Calculated properties

ScCu2 (space group I4/mmm); DFT-r2SCAN; mean Bader charge (Sc): 1.51 e; mean Bader charge (Cu): -0.76 e
orthorhombic Al3PdRu2 (space group Cmmm); DFT-r2SCAN; mean Bader charge (Ru): -2.28 e; mean Bader charge (Pd): -1.53 e; mean Bader charge (Al): 2.03 e
monoclinic Ca6SrBa2 (space group C2/m); DFT-r2SCAN; mean Bader charge (Ba): 0.55 e; mean Bader charge (Sr): 0.49 e
SrCu2GaAl (space group P4/nmm); DFT-r2SCAN; mean Bader charge (Sr): 1.36 e; mean Bader charge (Cu): -1.05 e; mean Bader charge (Ga): -0.15 e; mean Bader charge (Al): 0.89 e
rhombohedral NiFeP2O8 (space group R3); r2SCAN+U; mean Bader charge (Ni): 1.49 e; mean Bader charge (Fe): 2.06 e; mean Bader charge (P): 3.90 e; mean Bader charge (O): -1.42 e
LaNb2N3 (space group Immm); DFT-r2SCAN; mean Bader charge (La): 1.68 e; mean Bader charge (Nb): 1.76 e; mean Bader charge (N): -1.73 e
tetragonal PdRu2La5 (space group I4/mcm); DFT-r2SCAN; mean Bader charge (La): 1.01 e; mean Bader charge (Ru): -1.66 e; mean Bader charge (Pd): -1.74 e
Y2FeIn3 (space group P63/mmc); DFT-r2SCAN; mean Bader charge (Y): 1.45 e; mean Bader charge (Fe): -0.32 e; mean Bader charge (In): -0.86 e
monoclinic PdNiY2 (space group P21/m); DFT-r2SCAN; mean Bader charge (Y): 1.57 e; mean Bader charge (Ni): -1.41 e; mean Bader charge (Pd): -1.73 e
orthorhombic MnNiRb2S4 (space group Fddd); r2SCAN+rVV10; mean Bader charge (Rb): 0.83 e; mean Bader charge (Ni): 0.63 e; mean Bader charge (Mn): 1.16 e; mean Bader charge (S): -0.86 e
monoclinic BiLaSr2O6 (space group C2/m); DFT-r2SCAN; mean Bader charge (Sr): 1.63 e; mean Bader charge (La): 2.11 e; mean Bader charge (Bi): 2.58 e; mean Bader charge (O): -1.33 e
monoclinic Hf2ScYAs4 (space group P2/m); DFT-r2SCAN; mean Bader charge (Y): 1.74 e; mean Bader charge (Sc): 1.64 e; mean Bader charge (Hf): 1.79 e; mean Bader charge (As): -1.74 e
tetragonal MoNb2Ta (space group P4/mmm); DFT-r2SCAN; mean Bader charge (Ta): -0.09 e; mean Bader charge (Nb): 0.33 e; mean Bader charge (Mo): -0.58 e
AgAu2Zn2 (space group C2/m); DFT-r2SCAN; mean Bader charge (Ag): 0.05 e; mean Bader charge (Au): -0.55 e; mean Bader charge (Zn): 0.53 e
IrPd3In4 (space group P4/mmm); DFT-r2SCAN; mean Bader charge (Ir): -0.96 e; mean Bader charge (Pd): -0.60 e; mean Bader charge (In): 0.69 e
C21H14INO2S (space group P-1); r2SCAN+rVV10; mean Bader charge (C): -0.01 e; mean Bader charge (H): 0.07 e; mean Bader charge (O): -1.36 e; mean Bader charge (N): -1.36 e; mean Bader charge (S): 3.08 e; mean Bader charge (I): 0.20 e